With ωB97X-D3(BJ), we obtain for the reactant complex of the gas-phase abstraction Al(CH3CH(CH3)O)(CH3)2 + O → Al(CH3C(CH3)O)(CH3)2 + OH (spin multiplicity 3) a r(C–H) of the scissile bond of 1.11 Å, a Mayer bond order of the reaction's scissile C–H bond of 0.93, an oxygen–hydrogen distance for the bond that the reaction forms of 4.52 Å and a Mayer bond order (MBO) of the O–H bond created during the reaction of 0.00.
With DFT (PBEsol), we obtain for w-BeO:Zn with Zn at 25% of cation sites (zero stress, one Be₃₆Zn₁₂O₄₈ special quasirandom structure (SQS)) (remark: not checked against measurements) a low-frequency dielectric constant for E ⊥ c, clamped cell of 8.00, an ε_33^S (static) of 8.90, an ε_∞,⊥ of 3.47 and an ε_zz^∞ (z ∥ c) of 3.56.
With LAK on r2SCAN geometries, we obtain for a Ga atom (neighbours O at 1.82, 1.83 and 1.84 Å; H at 1.64 Å; nearest metal In at 2.97 Å; 1.64 Å from the defect) at an O vacancy holding one H (charge -1; as H on metal; the missing O was bonded to 1 In and 3 Ga; nearest metals In at 1.5 Å, Ga at 1.7 Å, Ga at 2.1 Å, Ga at 2.7 Å and Ga at 3.0 Å) in amorphous In-Ga mixed oxide with a molar In-to-Ga ratio of 1:1 (remark: such values missed their lab check; a learned potential made the glass; metals trap two of the electrons, and in HSE06 such forms are almost never as stable as charge +1; includes a lasting rearrangement of the glass) a nuclear quadrupole coupling constant C_Q of ⁷¹Ga of 30.1 MHz and an electric-field-gradient (EFG) asymmetry η of 0.37.
With RPBE, we obtain for nitrogen atom bound to the bare gold(111) surface (surface coverage 0.86 /nm²) (remark: the same calculation in r2SCAN+rVV10 missed its lab check; the real surface's reconstruction is left out) an E_ads (negative for stable adsorption) of -2.34 eV and an energy of adsorption from half an isolated N₂ molecule of 2.73 eV.